{"formula": "cubic yttrium oxide", "case": "Zr atom occupying an Y lattice site adjacent to an Y vacancy, charge -2, on the Y site with 6 O at 2.28 Å and the Y site with 6 O at 2.25 to 2.33 Å, atom: O with 3 Y at 2.13 to 2.24 Å, 2.6 Å from the defect", "xc": "r2SCAN", "ground-state q_Bader(O) [e]": -1.42, "O Bader charge variation ΔQ with respect to the perfect lattice [e]": 0.05}
{"formula": "α-cristobalite SiO2(101) surface with 4.9 single silanol groups per nm²", "case": "surface O atom (bonded to Si, and to Sc of the adsorbate; 0.4 Å below the adsorbate-free surface's top heavy atom) beside the adsorbed product of the step O-Sc(C5H5)2* + O3 → O-Sc(C5H5)(C5H5O3)* (earlier: ScCp3 binds at O-H and loses Cp as CpH), coverage 0.61 per nm²", "xc": "r2SCAN on r2SCAN+rVV10 geometries", "remark": "the product may have lower forms", "Bader atomic charge q(O) in the electronic ground state [e]": -1.49, "O Bader charge (core-hole state, incl. hole charge) [e]": -0.85}
{"formula": "ordered Hf0.5Zr0.5O2", "sg": "Pc, monoclinic", "case": "La atom occupying a Hf lattice site adjacent to a Ti atom occupying a Hf lattice site, polar orthorhombic phase, Hf and Zr in alternate (001) planes, charge -1", "xc": "r2SCAN", "Bader partial charge q on one oxygen atom lying 4.2 Å from the defect center [e]": -1.33, "Bader partial charge q on one oxygen atom lying 4.3 Å from the defect center [e]": -1.33}
{"formula": "monoclinic ZrO2(010) between TiN(001) electrodes", "case": "O atom (bonded to 1 Al at 1.82 Å and 1 Zr at 1.96 Å with an angle of 142°; bonded to the added Al; 4.1 Å into the monoclinic ZrO2(010) from the electrode's outer plane) at Al on Zr's site (2.4 Å into the monoclinic ZrO2(010) from the electrode's outer plane) in a stack", "xc": "r2SCAN", "remark": "one small model of the interface; the stack has a lower, rebuilt form; includes a wider rearrangement of the stack; the stack's own moments are left out", "net atomic charge of O from Bader analysis of the ground state [e]": -1.44}